{"compound": "In2GaAsBi2", "space_group": "Imm2", "method": "HSE06", "calculated E_gap [eV]": 0.00}
{"compound": "Y2SeS2", "space_group": "C2/c", "method": "LDA", "calculated E_gap [eV]": 1.12}
{"compound": "RuZrCl6", "space_group": "P31m", "method": "DD-r2SCANH", "calculated E_gap [eV]": 3.95}
{"compound": "C49 HfGe2", "method": "HISS", "calculated E_gap [eV]": 0.00, "observed": "band gap = 0 eV (a metal, no gap)"}
{"compound": "YNaSe2", "space_group": "R-3m", "method": "HSE06@PBE", "calculated E_gap [eV]": 2.76}
{"compound": "PbAt2", "space_group": "P6_3mc", "system": "+2.4% strain along the [11-20] axis, no transverse cell relaxation", "method": "r2SCAN+SOC", "calculated E_gap [eV]": 0.69}
{"compound": "Ga3Al2InN6", "space_group": "P1", "method": "HSE12s", "calculated E_gap [eV]": 3.57}
{"compound": "BaSr2FeO5", "space_group": "Immm", "method": "r2SCAN+rVV10", "calculated E_gap [eV]": 0.00}
{"compound": "PtPdS4Cl4", "space_group": "P-1", "method": "HSE06+D3(BJ)", "calculated E_gap [eV]": 0.42}
{"compound": "CoKS2", "space_group": "R3m", "method": "HSE06", "calculated E_gap [eV]": 2.20}
{"compound": "CdTe", "system": "[001], [110] shear strain component = +1.12%", "method": "r2SCANh", "calculated E_gap [eV]": 1.61, "observed": "unstrained CdTe (F-43m): band gap = 1.45 eV (bulk)"}
{"compound": "AlB4P3As2", "space_group": "R3m", "system": "at 3 gigapascals", "method": "revTPSS", "remark": "doubtful: the gap is so narrow that the bands may be crossed or inverted", "calculated E_gap [eV]": 0.12}
{"compound": "TaNO", "space_group": "I41md", "system": "+0.75% biaxial strain in the (001) plane", "method": "PBEsol", "calculated E_gap [eV]": 1.44, "observed": "unstrained TaNO (P21/c): band gap = 2.5 eV (approximate value)"}
{"compound": "R-Nb2O5", "space_group": "C2/m", "system": "uniaxial strain ε = +1% along [010]", "method": "GW (G0W0 from r2SCAN)", "calculated E_gap [eV]": 3.75, "observed": "Nb2O5 (phase not stated): band gap = 3.4 eV (n-type)"}
{"compound": "Ga2Cu2S3Se", "space_group": "R3m", "method": "vdW-DF3-opt2", "calculated E_gap [eV]": 0.00, "observed": "CuGaS1.5Se0.5 (alloy, I-42d): optical gap = 2.14 eV (temperature not clearly stated, probably 77 K, absorption)"}
{"compound": "IrB", "space_group": "Cmcm", "method": "HSE06", "calculated E_gap [eV]": 0.00}
{"compound": "Zn3HgSTe3", "space_group": "P3m1", "system": "under biaxial strain of +1.6% in the (10-10) plane", "method": "PBEsol", "calculated E_gap [eV]": 0.00}
{"compound": "Mg3ZnO4", "space_group": "P-6m2", "system": "-0.75% biaxial strain in the (0001) plane", "method": "LDA", "calculated E_gap [eV]": 2.58}
{"compound": "NbVZrN3", "space_group": "P3m1", "method": "HSE06", "calculated E_gap [eV]": 0.00}
{"compound": "zincblende MgSe", "space_group": "F-43m", "method": "HSE06", "calculated E_gap [eV]": 3.65, "observed": "band gap = 4.0 eV (zincblende)"}
{"compound": "CuPt2B", "space_group": "P-3m1", "method": "HSE12s", "remark": "doubtful: it relaxed to a cell whose proportions differ from the given one's by over 8%", "calculated E_gap [eV]": 0.00}
{"compound": "IrTeI", "space_group": "P3m1", "method": "r2SCAN0", "calculated E_gap [eV]": 2.11}
{"compound": "Pt2Ir", "space_group": "C2/m", "method": "WC", "calculated E_gap [eV]": 0.00}
{"compound": "IrY", "space_group": "P6_3/mmc", "method": "HSE03", "remark": "doubtful: it relaxed to a cell whose proportions differ from the given one's by over 8%", "calculated E_gap [eV]": 0.00}